Calculated properties

With r2SCAN, we obtain for Mo substituting for Nb in HfNbW2C3 (space group R3m) (1 in 4) a density of states within about 0.4 eV of the Fermi level of 0.306 states/eV per atom.

With r2SCAN, we obtain for a neutral O interstitial in ordered Hf0.25Ti0.75N (space group C2/m, #12) (32 atoms per supercell) a density of states within about 0.4 eV of the Fermi level of 0.358 states/eV per atom.

With PBEsol, we obtain for a neutral vacancy on the Ni sublattice in Pt2Mo-type Ni2V (space group Immm, #71) (27 atoms per supercell) a density of states within about 0.4 eV of the Fermi level of 0.888 states/eV per atom.

Calculations on a Ge-for-As substitution (site 5 of 5) in barium gallium arsenide Ba7Ga4As9 (space group Pmmn, #59) (substituted fraction x = 1/18) with r2SCAN (remark: doubtful) yield a density of states within about 0.4 eV of the Fermi level of 0.145 states/eV per atom.

Calculations on a Mo-for-Re substitution in hexagonal ReB2 (doped with 12.5% molybdenum) with PBEsol yield a density of states within about 0.4 eV of the Fermi level of 0.231 states/eV per atom.

With optB88-vdW, we obtain for a neutral vacancy on the I sublattice in CdI2-type FeI2 (24 atoms per supercell) a density of states within about 0.4 eV of the Fermi level of 0.780 states/eV per atom, a spin polarisation near the Fermi level of -30.92 %, a net spin moment of the cell of 0.795 μB and a largest spin moment on one atom of 3.381 μB.

Calculations on ordered Zr0.5Ti0.5N (space group Pmmn, #59) with PBEsol yield a density of states within about 0.4 eV of the Fermi level of 0.365 states/eV per atom.

Calculations on a Cu-for-Co substitution in TaCo2Al intermetallic (space group P4/mmm, #123) (doped with 12.5% copper) with PBEsol yield a density of states within about 0.4 eV of the Fermi level of 0.691 states/eV per atom.